Computed values

At the DFT (PBEsol) level, the (1 0 0) facet of Ca1 O6 Sr1 Ti2 in I-42m (film thickness 10.8 Å) shows a mean distance to the nearest neighbour of 1.972 Å, a distance between the film's outermost nuclei of 10.02 Å and a shortest distance between two atoms of 1.759 Å.
At the rev-vdW-DF2 level, a two-dimensional crystal of alpha-SnO in P4/nmm (number of layers: 3) shows a mean distance to the nearest neighbour of 2.245 Å, a height between the outermost atoms of 12.14 Å and a mean spacing of the layers of 4.894 Å.
According to DFT (PBEsol), the (001) surface of CoCuTe4 in P21/c (6.3 Å film) has a mean distance to the nearest neighbour of 2.520 Å, a distance between the film's outermost nuclei of 4.913 Å and a shortest distance between two atoms of 2.477 Å.
At the DFT (PBE) level, the (100) surface of MoWSi4 in P4/nmm (9.7 Å film) shows a mean distance to the nearest neighbour of 2.572 Å, a distance between the film's outermost nuclei of 7.998 Å and a shortest distance between two atoms of 2.520 Å.